{"compound": "amorphous SiO2 film surface with an areal OH density of 4.1/nm²", "system": "reaction O-[C3H9Si]* + AlMe3 → O-AlMe2* + [C3H9Si]Me (AlMe3 = trimethylaluminium) at a full inhibitor layer of (dimethylamino)trimethylsilane (bound by SiMe3(NMe2) + H* → SiC3H9* + C2H7N; 2.8 per nm²), less one molecule per cell,, A = 1.45 nm², P = 10 Pa", "method": "transition-state theory on r²SCAN+rVV10", "remark": "not checked against measurements; one patch of a glass that a learned potential made; the slab has a lower form; with estimated vibrations", "log10 of the net rate per site in s⁻¹, ignoring competing reactions (150 °C)": -16.0, "log10 of the net rate per site in s⁻¹, ignoring competing reactions (250 °C)": -13.3, "log10 of the net rate per site in s⁻¹, ignoring competing reactions (350 °C)": -11.4}
{"compound": "amorphous Al2O3 film surface with an areal OH density of 7.2/nm²", "system": "reaction Mo(CO)6 → Mo(CO)5* + CO at a full inhibitor layer of aniline (bound by aniline + OH* → C6H6N* + H2O; 4.5 per nm²), less one molecule per cell,, A = 1.11 nm², P = 10 Pa", "method": "transition-state theory on HSE06-D3(BJ)//r²SCAN+rVV10", "remark": "not checked against measurements; no saddle was found; one patch of a glass that a learned potential made; the products lie above the transition state; the slab has a lower form; with estimated vibrations", "log10 of the net rate per site in s⁻¹, ignoring competing reactions (150 °C)": -24.6, "log10 of the net rate per site in s⁻¹, ignoring competing reactions (250 °C)": -19.9, "log10 of the net rate per site in s⁻¹, ignoring competing reactions (350 °C)": -16.6}